According to hybrid DFT (HSE06), CGe2Si5 (P3m1) has a calculated band gap of 0.00 eV.